Computed values

According to r²SCAN, Ba on Al's site in amorphous HfAl2O5 (mean over sites, Fermi level at the valence band's top, against bcc Ba and fcc Al) (remark: the same calculation in HSE06 failed its lab check; a learned potential made the glass) has a formation energy of the 0 charge state of 4.12 eV and a formation energy of the -1 charge state of 4.64 eV.
According to r²SCAN, a phosphorus atom occupying an oxygen site in amorphous InGaZnO4 (mean over sites, Fermi level at the valence band's top, against black P and O2 molecules) (remark: the same calculation in HSE06 failed its lab check; a learned potential made the glass) has a formation energy of the +1 charge state of 3.05 eV, a formation energy of the 0 charge state of 5.30 eV and a formation energy of the -1 charge state of 6.42 eV.
At the r²SCAN level, a scandium atom occupying a zirconium site in amorphous ZrO2 (mean over sites, Fermi level at the valence band's top, against hcp Sc and ω-Zr) (remark: the same calculation in HSE06 failed its lab check; a learned potential made the glass) shows a formation energy of the 0 charge state of 2.32 eV and a formation energy of the -1 charge state of 2.69 eV.
At the r²SCAN level, a selenium atom occupying a nitrogen site in amorphous Si3N4 (mean over sites, Fermi level at the valence band's top, against trigonal Se and N2 molecules) (remark: the same calculation in HSE06 failed its lab check in oxides; a learned potential made the glass; a lower structure may be missing) shows a formation energy of the +2 charge state of 3.19 eV, a formation energy of the +1 charge state of 2.88 eV, a formation energy of the 0 charge state of 4.56 eV and a formation energy of the -1 charge state of 6.41 eV.
At the r²SCAN level, a sulfur atom occupying an oxygen site in amorphous WO3 (mean over sites, Fermi level at the valence band's top, against orthorhombic S8 and O2 molecules) (remark: the same calculation in HSE06 failed its lab check; a learned potential made the glass) shows a formation energy of the +2 charge state of -0.51 eV, a formation energy of the +1 charge state of 1.55 eV, a formation energy of the 0 charge state of 2.61 eV and a formation energy of the -1 charge state of 5.22 eV.
According to r²SCAN, the hydrogen interstitial in amorphous Y2O3 (mean over sites, Fermi level at the valence band's top, against H2 molecules) (remark: the same calculation in HSE06 failed its lab check; a learned potential made the glass) has a formation energy of the +1 charge state of -2.39 eV, a formation energy of the 0 charge state of 1.51 eV and a formation energy of the -1 charge state of 2.89 eV.
According to r²SCAN, interstitial Al in amorphous AlN (mean over sites, Fermi level at the valence band's top, against fcc Al) (remark: the same calculation in HSE06 failed its lab check in oxides; a learned potential made the glass) has a formation energy of the +3 charge state of -2.67 eV, a formation energy of the +2 charge state of -1.15 eV and a formation energy of the +1 charge state of 0.32 eV.
According to r²SCAN, a manganese atom occupying a germanium site in amorphous GeO2 (mean over sites, Fermi level at the valence band's top, against δ-Mn and Ge) (remark: the same calculation in HSE06 failed its lab check; a learned potential made the glass) has a formation energy of the +1 charge state of -0.61 eV, a formation energy of the 0 charge state of 0.82 eV, a formation energy of the -1 charge state of 3.49 eV and a formation energy of the -2 charge state of 7.82 eV.
According to r²SCAN, an aluminum atom occupying a lanthanum site in amorphous La2Si2O7 (mean over sites, Fermi level at the valence band's top, against fcc Al and double hcp La) (remark: the same calculation in HSE06 failed its lab check; a learned potential made the glass) has a formation energy of the +1 charge state of 1.89 eV, a formation energy of the 0 charge state of 2.13 eV and a formation energy of the -1 charge state of 6.55 eV.
At the r²SCAN level, a hydrogen atom occupying an oxygen site in amorphous ZnSnO3 (mean over sites, Fermi level at the valence band's top, against H2 molecules and O2 molecules) (remark: the same calculation in HSE06 failed its lab check; a learned potential made the glass) shows a formation energy of the +1 charge state of 1.84 eV and a formation energy of the -1 charge state of 5.44 eV.
According to r²SCAN, the gold interstitial in amorphous Al2O3 (mean over sites, Fermi level at the valence band's top, against fcc Au) (remark: the same calculation in HSE06 failed its lab check; a learned potential made the glass) has a formation energy of the +3 charge state of 1.21 eV, a formation energy of the +2 charge state of 1.32 eV, a formation energy of the +1 charge state of 1.39 eV, a formation energy of the 0 charge state of 3.94 eV and a formation energy of the -1 charge state of 6.15 eV.
At the HSE06 level, the nitrogen interstitial in amorphous TeO2 (mean over sites, Fermi level at the valence band's top, against N2 molecules) (remark: this method failed its lab check; a learned potential made the glass) shows a formation energy of the +1 charge state of 1.36 eV, a formation energy of the 0 charge state of 3.16 eV, a formation energy of the -1 charge state of 5.03 eV, a formation energy of the -2 charge state of 7.72 eV and a formation energy of the -3 charge state of 8.82 eV.
At the r²SCAN level, Al on La's site in amorphous LaAlO3 (mean over sites, Fermi level at the valence band's top, against fcc Al and double hcp La) (remark: the same calculation in HSE06 failed its lab check; a learned potential made the glass) shows a formation energy of the +1 charge state of 2.17 eV, a formation energy of the 0 charge state of 2.39 eV and a formation energy of the -1 charge state of 6.46 eV.
At the r²SCAN level, Ba on Hf's site in amorphous HfSiO4 (mean over sites, Fermi level at the valence band's top, against bcc Ba and hcp Hf) (remark: the same calculation in HSE06 failed its lab check; a learned potential made the glass) shows a formation energy of the 0 charge state of 4.89 eV, a formation energy of the -1 charge state of 6.15 eV and a formation energy of the -2 charge state of 6.95 eV.
According to r²SCAN, a cobalt atom occupying a silicon site in amorphous Si4N2O5 (mean over sites, Fermi level at the valence band's top, against fcc Co and Si) (remark: the same calculation in HSE06 failed its lab check in oxides; a learned potential made the glass) has a formation energy of the +1 charge state of 6.41 eV, a formation energy of the 0 charge state of 6.12 eV, a formation energy of the -1 charge state of 6.90 eV and a formation energy of the -2 charge state of 9.79 eV.
According to r²SCAN, a hydrogen atom occupying an oxygen site in amorphous SnO2 (mean over sites, Fermi level at the valence band's top, against H2 molecules and O2 molecules) (remark: the same calculation in HSE06 failed its lab check; a learned potential made the glass) has a formation energy of the +1 charge state of 1.09 eV.
At the r²SCAN level, a gadolinium atom occupying a lanthanum site in amorphous La2O3 (mean over sites, Fermi level at the valence band's top, against hcp Gd and double hcp La) (remark: the same calculation in HSE06 failed its lab check; a learned potential made the glass) shows a formation energy of the +1 charge state of -0.16 eV, a formation energy of the 0 charge state of -0.07 eV and a formation energy of the -1 charge state of 3.21 eV.
At the r²SCAN level, an indium atom occupying an aluminum site in amorphous Zr2Al2O7 (mean over sites, Fermi level at the valence band's top, against tetragonal In and fcc Al) (remark: the same calculation in HSE06 failed its lab check; a learned potential made the glass) shows a formation energy of the +1 charge state of 4.14 eV, a formation energy of the 0 charge state of 4.28 eV, a formation energy of the -1 charge state of 8.20 eV and a formation energy of the -2 charge state of 11.29 eV.
At the r²SCAN level, Ti on Ta's site in amorphous Ta2O5 (mean over sites, Fermi level at the valence band's top, against ω-Ti and bcc Ta) (remark: the same calculation in HSE06 failed its lab check; a learned potential made the glass) shows a formation energy of the 0 charge state of 1.89 eV, a formation energy of the -1 charge state of 2.23 eV, a formation energy of the -2 charge state of 5.97 eV and a formation energy of the -3 charge state of 9.93 eV.
At the r²SCAN level, La on Hf's site in amorphous HfO2 (mean over sites, Fermi level at the valence band's top, against double hcp La and hcp Hf) (remark: the same calculation in HSE06 failed its lab check; a learned potential made the glass) shows a formation energy of the 0 charge state of 2.88 eV and a formation energy of the -1 charge state of 3.33 eV.
At the r²SCAN level, a silicon atom occupying an aluminum site in amorphous Al2MgO4 (mean over sites, Fermi level at the valence band's top, against Si and fcc Al) (remark: the same calculation in HSE06 failed its lab check; a learned potential made the glass) shows a formation energy of the +1 charge state of -1.29 eV, a formation energy of the 0 charge state of 2.82 eV and a formation energy of the -1 charge state of 6.24 eV.